Calculations on a neutral vacancy on the Tc sublattice in orthorhombic TcF2Cl2 (space group Cmmm, #65) (pure-element reservoirs, 30-atom supercell) with rVV10 yield a defect formation enthalpy ΔH_f of 5.8 eV.
With HISS, we obtain for a film with its surfaces parallel to the (110) planes of Sc2NiGa (roughly 9 angstroms thick, using the ordered phase's crystallographic axes, outermost nickel atoms replaced by copper) a work function φ of 3.9 eV.
Calculations on the (110) surface of HfTi2C2N (space group I4mm) (6.6 Å film) with GGA-PBEsol yield a density of states N(E) averaged over approximately E_F ± 0.2 eV of 0.276 states/eV per atom.
Calculations on C-site B (site 2 of 2) in hexagonal Nb7C3N4 (space group P-6m2, #187) (dopant: B, 11.1%) with WC yield a density of states N(E) averaged over approximately E_F ± 0.4 eV of 0.508 states/eV per atom.
Calculations on the (001) surface of BiAlO3 (space group Pcca) (19.6 Å film) with HSE yield a computed E_g^dir of 3.365 eV.
With HSE, we obtain for rhombohedral Pd2NiSn4(10-11) surface (space group R-3m, #166) (10.8-Å-thick slab) (remark: doubtful: it includes the strain energy of another functional's geometry) a γ_surf of 0.8 J/m².
Calculations on tetragonal Au5Cu(110) surface (space group P4/mmm, #123) (4.0-Å-thick slab) with HSE (remark: doubtful) yield a work function φ of 5.2 eV.
With r²SCAN, we obtain for tetragonal RhCoNiAl (space group I-4m2, #119) a density of states N(E) averaged over approximately E_F ± 0.4 eV of 0.733 states/eV per atom, an electron spin polarization in an energy window around E_F of -58.01 % and a highest spin magnetic moment among all atomic sites of 1.845 μ_B.
Calculations on monoclinic PtNi3Si4(010) surface (space group P2_1/m, #11) (6.8-Å-thick slab) with GGA-PBEsol yield a density of states N(E) averaged over approximately E_F ± 0.2 eV of 0.443 states/eV per atom.
Calculations on monoclinic CaRuPb2O6 (space group P2_1/c, #14) with GGA-PBEsol (remark: doubtful) yield a V/N of 13 Å3/atom.
With N12, we obtain for tetragonal Ba3LaO4(100) surface (space group I4/mmm, #139) (13.4-Å-thick slab) a density of states N(E) averaged over approximately E_F ± 0.2 eV of 0.355 states/eV per atom.
Calculations on trigonal LaSnSbO6 (space group P-31m, #162) with SevenNet-0 (machine-learned potential) yield a heat of formation of -2.2 eV per atom.
Calculations on a two-dimensional structure of trigonal AgInP2Se6 (space group P-31c, #163) (4 ML) with rVV10 yield a valence band maximum below the vacuum level of 5.5 eV.
Calculations on tetragonal SrPdAgAs2(100) surface (space group P4/nmm, #129) (4.4-Å-thick slab) with r²SCAN yield a work function φ of 3.8 eV.
Calculations on a neutral Cl vacancy in CsMnCl3 (space group Pm-3m) (40-atom cell) with GGA-PBEsol yield an average outward displacement of the defect's nearest neighbors of 0.150 Å and a greatest distance moved by any host atom of 0.150 Å.
With HISS, we obtain for the (100) surface of YCu4Zn2 (space group I4/mmm) (6.4 Å film) a work function φ of 4.0 eV.
With r²SCAN+SOC, we obtain for the (100) surface of KTlS (space group P21/m) (11.1 Å film) an electron affinity χ of 1.7 eV.
With BLYP+U+SOC, we obtain for orthorhombic Eu2Zn4SiGe3 (space group Amm2, #38) (remark: doubtful: it includes the strain energy of another functional's geometry) an excess enthalpy over a mechanical mixture of I4/mmm EuZn2Si2 and I4/mmm EuZn2Ge2 of 1.765 meV/atom.
With optB88-vdW, we obtain for rhombohedral SrPd2Al(11-20) surface (space group R-3m, #166) (8.7-Å-thick slab) (remark: doubtful: it includes the strain energy of another functional's geometry) a γ_surf of 1.1 J/m².
Calculations on Ir-site Co (next to 6 Al, 4 Ir, 2 Ru and 2 Ti) in orthorhombic Ti2Ru3Ir3Al4 (space group Imm2, #44) (1/6 substitution) with MACE-MPA-0 (machine-learned potential) yield a ΔE_sub of 0.9 eV.
Calculations on trigonal Sc3RuGa2Al3 (space group P31m, #157) with SCAN+rVV10 yield a density of states N(E) averaged over approximately E_F ± 0.4 eV of 0.515 states/eV per atom.
With HISS, we obtain for tetragonal Cs2TcBr4I2(100) surface (space group I4/mmm, #139) (11.7-Å-thick slab) a density of states N(E) averaged over approximately E_F ± 0.2 eV of 0.504 states/eV per atom.
With r²SCAN+SOC, we obtain for ZrMoSi (space group Pnma) a V/N of 17 Å3/atom.
With r²SCAN+rVV10+SOC, we obtain for hexagonal YPt2Sn (space group P6_3/mmc, #194) a density of states N(E) averaged over approximately E_F ± 0.2 eV of 0.415 states/eV per atom.